DFT results

Ga2SeS [#164] / vdW-DF / calculated direct band gap 1.333 eV
CuO [#129] / rev-vdW-DF2 / N(E) within ~0.2 eV of EF 0.491 states/eV per atom / Fermi-surface average of vF 4.840 10⁵ m/s
Sr2ScNbO6 [#123] / PBE / average electron effective mass 0.66 m₀
Ge2SiC [#8], [001] axis strained by +4.5%, remaining dimensions unchanged / GFN1-xTB (tight binding) / calculated VBM–CBM gap 0.00 eV
MgScAlO4 [#160], pressurized to 2 GPa / PBEsol / volume 10.6 A^3/atom
LaAgSb2 [#129], under biaxial strain of -2.4% in the (100) plane / r²SCAN / volume 26.0 A^3/atom
PtCu3Al8 [#21], under biaxial strain of -3% in the (100) plane / PBEsol / N(E) within ~0.4 eV of EF 0.392 states/eV per atom / ⟨σ∥⟩ (tension positive) -6.914 GPa
epsilon-InSe, under biaxial strain of -0.8% in the (0001) plane / PBE+D3(BJ) / minimum optical phonon frequency ω_min at the Γ point (imaginary modes negative) 14.53 cm⁻¹
NbP [I41md], at 4 GPa / PET-OMAD-S+D3(BJ) (machine-learned potential) / volume 14.7 A^3/atom
Ta2S5 [#65], pressurized to 4.5 GPa / LDA / volume 22.0 A^3/atom
β1-Ni3Si / r²SCAN / Fermi-surface average of vF 1.708 10⁵ m/s
MoSiC2 [#156] / LDA / N(E) within ~0.2 eV of EF 0.431 states/eV per atom